Simulation summary

InGaZnO<sub>4</sub> quenched into the amorphous state at 270 K ps⁻¹, O atom (bonded to 2 In, 1 Ga and 1 Zn; 2.44 Å from the defect) at interstitial H (charge -1; as H on metal; nearest metals Ga at 1.7 Å, Zn at 1.8 Å, Zn at 2.6 Å, In at 3.0 Å and Ga at 3.1 Å); LAK on r2SCAN geometries (remark: such values missed their lab check; a learned potential made the glass; usually not the lowest form at this charge); C_Q (e²qQ/h) of ¹⁷O 1.85 MHz